Task: estimate the HSE06-D3(BJ)//r2SCAN+rVV10 with a CCSD(T) cluster correction result for the reaction O-SnMe(NMe2)2* + NH3 → O-SnMe(NH2)(NMe2)* + HNMe2 (co-reactant's ligand exchange; following O-H* + SnMe(NMe2)3 → O-SnMe(NMe2)2* + HNMe2; the grafted Sn is bonded to one O of the surface) on (101) face of α-cristobalite (SiO2) bearing 4.9 single silanols (≡Si–OH) per square nanometre (A_cell = 1.63 nm²) (remark: not checked against measurements).
Answer: energy change on reactant adsorption (adsorbed minus separated) -0.64 eV, reaction energy from separated reactants to separated products 0.05 eV, energy of the adsorbed products relative to the separated reactants, prior to desorption -0.85 eV and ΔE_des (gaseous product) 0.90 eV